At the r²SCAN level, the (0001) surface of Na15LiRh8F48 [P3] (another cut) (remark: may be polar) shows a surface energy of 0.4 J/m².

According to r2SCAN+rVV10, the (10-14) face of rhombohedral CaSnAs2 [R-3m, no. 166] has a vacuum work function of 4.4 eV.

According to r²SCAN, hexagonal Co3Ni2Ge3B [P6_3/mcm, no. 193] has a modulus of rigidity of 47 GPa and an E of 128 GPa.

According to r²SCAN, ScHfN [Cmmm] has a bulk elastic modulus of 163 GPa.